Calculated properties

## Ga3NAsSb (Cm, #8)
DFT (r2SCAN) results
lattice constant a: 12.76 Å
lattice constant b: 3.835 Å
lattice constant c: 5.391 Å

## Hf4NbCN4 (Cm, #8)
DFT (r2SCAN) results
lattice constant a: 5.547 Å
lattice constant b: 3.203 Å
lattice constant c: 13.17 Å

## Na3InP2O8 (C2/m, #12), Sn at the P position, 1 in every 8 substituted
hybrid DFT (HSE06) results
lattice constant a: 8.815 Å
lattice constant b: 5.564 Å
lattice constant c: 7.053 Å
mean distance from the doped site to its 4 nearest neighbours: 1.927 Å
change in volume per atom: 3.193 %

## Rh4NiZnIn2 (P4/mmm, #123), Ag at the Zn position, 1 in every 4 substituted
DFT (r2SCAN) results
lattice constant a: 4.382 Å
lattice constant c: 6.191 Å
mean distance from the doped site to its 8 nearest neighbours: 2.756 Å
change in volume per atom: 0.928 %

## Mn3Al10 (P63/mmc, #194), As at the Al position (12-fold site), 1 in every 20 substituted
DFT-PBEsol results
lattice constant a: 7.468 Å
lattice constant c: 7.628 Å
mean distance from the doped site to its 12 nearest neighbours: 2.553 Å
change in volume per atom: -0.801 %

## InAlPAs (P1, #1)
DFT (r2SCAN) results
lattice constant a: 4.087 Å
lattice constant b: 7.076 Å
lattice constant c: 7.084 Å

## Ba2Mg4Sn3Ge (C222, #21), Ag at the Mg position (site 3 of 3), 1 in every 12 substituted
DFT (r2SCAN) results
lattice constant a: 6.828 Å
lattice constant b: 6.818 Å
lattice constant c: 12.10 Å
mean distance from the doped site to its 5 nearest neighbours: 2.790 Å
change in volume per atom: -0.579 %

## Sc9Al3O2 (P-3m1, #164)
DFT (r2SCAN) results
lattice constant a: 6.219 Å
lattice constant c: 7.628 Å